Simulation summary

| formula | symmetry | case | method | remark | result |
|---|---|---|---|---|---|
| the reactant complex of the gas-phase addition WOF4 + NH3 → W(NH2)(OH)F4 | - | singlet | ωB97X-D3(BJ) | - | entropy minus the summed entropies of the isolated reactants, all at 1 bar and 298 K -133.8 J/(mol K); total Hirshfeld charge of the reactant 1 fragment -0.33 e |
| monoclinic HfO2 | P21/c | vacancy of O next to interstitial H, charge -2, spin 1/2, on the O site with 4 Hf at a mean 2.20 Å, about C1 symmetry, nucleus: Hf with 1 H at 1.96 Å and 6 O at 2.10 to 2.31 Å, 3.22 Å from the atom with the most spin | HSE | hardly checked against measurements for such a metal; the orbital term is left out, and may be large; the isotropic part lacks core polarization | ¹⁷⁷Hf isotropic hyperfine parameter a_iso 10.9 MHz; dipolar ¹⁷⁷Hf hyperfine coupling constant T (A∥ = a_iso + 2T) 5.53 MHz |
| 5-layer stack of MoS2 in AbA BcB CaC AcA CbC stacking | - | stacking listed bottom to top, anions in uppercase | HSE06 on r²SCAN+rVV10 geometries | not checked against measurements | calculated band gap Eg 1.45 eV |
| Bi_Pb defect at a head-to-tail 90° (101) domain wall in tetragonal PbTiO₃ | - | charge: +1, defect position (nonpolar parent cell): (0, 0, 0), domain-wall area per defect: 89 Å² | r²SCAN on r²SCAN+rVV10 geometries | not checked against measurements; the periodic cell distorts the wall's potential step; uncorrected for its images' field, which can attract the wall; a lower bound | overall activation energy for the domain wall to cross the defect, easier direction 0.285 eV; largest overall uphill energy for the domain wall to get past the defect, harder of the two directions 0.363 eV |
| solid Sn(C10H22Se2)Cl4 (C10H22Se2 has SMILES CCCC[Se]CC[Se]CCCC) | - | molecular crystal, space group C2/c, 2 formula units per primitive cell | r²SCAN+rVV10//rev-vdW-DF2 | the same calculation in rev-vdW-DF2 missed its lab check on differences between like compounds; melting and decomposition are ignored | vapour pressure at 25 °C expressed as log₁₀(p/Pa) -13.4; vapour pressure at 250 °C expressed as log₁₀(p/Pa) 0.2; vapour pressure at 300 °C expressed as log₁₀(p/Pa) 1.8; vapour pressure at 350 °C expressed as log₁₀(p/Pa) 3.1; equilibrium sublimation temperature at p = 1 Torr 585 K |
| low-density a-InGaZnO₄ model with ρ = 4.75 g·cm⁻³ | - | O atom (bonded to 2 Ga and 1 Zn; 3.78 Å from the defect) at an O vacancy holding two H (charge +2; as one H on metal and a hydroxyl; the missing O was bonded to 1 In and 3 Zn; nearest metals Zn at 1.9 Å, In at 1.9 Å, Zn at 2.0 Å, Zn at 3.1 Å and Zn at 3.2 Å) | r²SCAN | such values missed their lab check; a learned potential made the glass | ¹⁷O C_Q 5.62 MHz; electric-field-gradient (EFG) asymmetry η 0.40 |
| gas-phase reaction Al(N(CH3)2)2(dmap) → Al(N(CH3)2)(dmap) + N(CH3)2 | - | dmap: 1-dimethylamino-2-propoxide | PBE0-D3(BJ) | not checked against measurements | reaction enthalpy ΔrH at T = 298 K 374.3 kJ/mol; ΔS_reaction (T = 298 K, P = 1 bar) 202 J/(mol K) |
| Ru(0001), with a quarter layer of O in hcp hollows (2×2) | - | O atom (bonded to 3 Ru of the surface; one of 2 alike) of reacted RuO4 (split into O2Ru (on Ru) and 2 × O (on Ru)), coverage 0.99 per nm² | r²SCAN ΔSCF on r²SCAN+rVV10 geometries | its lab check passed, but had no case like this; other products may be lower | BE(O 1s) relative to the Fermi edge with single-line experimental calibration 529.97 eV |
| [Cu(C₂H₃O₂)₂]⁻ anion in water | - | linear, singlet, ligand bound by 2 carboxyl O; ligand, in any protonation state: acetate | B3LYP-D4/C-PCM with no outer waters | - | E_ZPE 262.8 kJ/mol; Cu coordination number 2 |
| anatase TiO2 | I41/amd | interstitial Zn | r²SCAN with HSE06 band edges | a lower state may be missing; a further charge may be stable | highest thermodynamically stable charge state 2 e; lower end of the stable charge-state range 0.00 e |
| 4H-carborundum | - | Si-site Ga (Ga_Si), Wyckoff position 2b, coordinated by 4 C at an average distance of 1.89 Å, chemical potentials referenced to the elemental phases (Δμi = 0) | rev-vdW-DF2 with HSE06 band edges | not checked against measurements | defect formation energy at mid-gap 1.77 eV; most stable charge state with the Fermi level at midgap -1 e |
| splitting of adsorbed SiN into nitrogen and silicon adatoms on the PtSi(011) face terminated by its silicon layer (axes chosen so that b < a < c) | - | - | rev-vdW-DF2 | the surface itself rearranges | d(N–Si) at the transition state for the bond being cleaved 2.40 angstrom; absolute value of the transition-state imaginary frequency, frozen slab 101 cm-1; net charge on the adsorbate at the saddle point (Bader partitioning) -1.15 e; zero-point energy correction to the forward activation energy -0.03 eV |
| the aqueous cleavage of the Sn-O bond of Sn(OH)3-OSi(OH)3 (a cluster model of a silicate of Sn) by water | - | 3 further explicit waters, in pure water, hydrolysis | ωB97M-V/SMD//B3LYP-D4 | this method missed its lab check; includes the metal's uptake of water; the metal may hold too few waters; forms with a further bridge, which can be much lower, were left out | electronic energy of the pre-reaction complex with respect to the separated reactants -109.7 kJ/mol; relative electronic energy of the product complex (separated reactants set to zero) -82.8 kJ/mol |
| hydroxylated MgO(111), with 13.1 bridging OH per nm², after replacing 9.8 OH per nm² by Cl | - | 0.92 nm² cell | r²SCAN+rVV10 | a rebuilt layer, which a real surface needn't reach; this coverage is unstable against its neighbours, or a lower structure was missed | broken back-bond count per simulation cell 6 |
| NH₂/OH/NH-terminated a-Si₂N₂O (1.7, 3.4 and 3.4 groups/nm², respectively) | - | etch step (*NH)2(*O)Si(OH) + HCl(g) → (*NH)2(*O)SiCl + H2O(g) (HCl replacing OH), Si site with initial bond lengths Si-O 1.62, 1.66 Å and Si-N 1.70, 1.73 Å, breaking the 1.62 Å bond, 1.18 nm² cell | r²SCAN+rVV10 | one patch of a glass that a learned potential made; one site of one small amorphous model; the surface is metastable, as it has a lower form; so low a frequency is only rough | lower bound on the imaginary frequency of the transition state 150 cm-1 |
| dipolar dissociation (DD) channel e⁻ + HfF₂ → F⁻ + [HfF]⁺ + e⁻ (gas phase) | - | - | r²SCAN-D4//ωB97X-D3(BJ) | not checked against measurements; the spin-orbit correction may lower a closed shell slightly too much | 0 K thermochemical threshold energy 10.59 eV |